According to r2SCAN, orthorhombic AgAlCu$_{2}$ (space group Pmmn) has a mean Bader charge (Cu) of -0.35 e, a mean Bader charge (Ag) of -0.71 e and a mean Bader charge (Al) of 1.41 e.
At the r2SCAN+rVV10 level, cubic Cl$_{15}$NiTh$_{6}$ (space group Im-3m) shows a mean Bader charge (Ni) of -2.40 e, a mean Bader charge (Th) of 2.18 e and a mean Bader charge (Cl) of -0.71 e.
According to r2SCAN+rVV10, Rb2LiTaSe4 (space group No. 70) has a mean Bader charge (Rb) of 0.84 e, a mean Bader charge (Li) of 0.86 e, a mean Bader charge (Ta) of 1.79 e and a mean Bader charge (Se) of -1.08 e.
According to r2SCAN, Mg2PtIn8 (space group P4/mmm) has a mean Bader charge (Mg) of 1.43 e, a mean Bader charge (Pt) of -1.27 e and a mean Bader charge (In) of -0.20 e.
At the r2SCAN level, Y6SbP2S3 (space group C2/m) shows a mean Bader charge (Y) of 1.78 e, a mean Bader charge (Sb) of -1.76 e, a mean Bader charge (P) of -2.05 e and a mean Bader charge (S) of -1.61 e.
At the r2SCAN level, tetragonal Cu$_{4}$P$_{8}$Si (space group I4$_{1}$/a) shows a mean Bader charge (Cu) of 0.30 e, a mean Bader charge (Si) of 2.10 e and a mean Bader charge (P) of -0.41 e.
According to r2SCAN+rVV10, monoclinic CrSe$_{2}$Sn (space group P2$_{1}$/m) has a mean Bader charge (Cr) of 1.23 e, a mean Bader charge (Sn) of 0.40 e and a mean Bader charge (Se) of -0.81 e.
According to r2SCAN+rVV10, orthorhombic Cs$_{2}$Sb$_{2}$Ti (space group Ibam) has a mean Bader charge (Cs) of 0.73 e, a mean Bader charge (Ti) of 1.34 e and a mean Bader charge (Sb) of -1.40 e.
At the r2SCAN level, monoclinic As$_{2}$Mn (space group C2/m) shows a mean Bader charge (Mn) of 0.77 e and a mean Bader charge (As) of -0.38 e.
According to r2SCAN+rVV10, cubic ordered CsSn$_{0.25}$Ge$_{0.75}$Cl$_{3}$ (space group Im-3m) has a mean Bader charge (Cs) of 0.89 e, a mean Bader charge (Sn) of 1.35 e, a mean Bader charge (Ge) of 1.17 e and a mean Bader charge (Cl) of -0.70 e.
At the r2SCAN level, monoclinic Ir$_{3}$NiRu (space group P2$_{1}$/m) shows a mean Bader charge (Ni) of 0.27 e, a mean Bader charge (Ru) of 0.30 e and a mean Bader charge (Ir) of -0.19 e.
According to r2SCAN, monoclinic C$_{3}$Ga$_{3}$Ta$_{4}$W$_{2}$ (space group C2/c) has a mean Bader charge (Ta) of 1.40 e, a mean Bader charge (W) of 0.80 e, a mean Bader charge (Ga) of -0.53 e and a mean Bader charge (C) of -1.88 e.